{"formula": "Ta3SbS10", "sg": "P4mm, no. 99", "xc": "SevenNet-l3i5 (machine-learned potential)", "enthalpy of formation [eV/atom]": -0.3}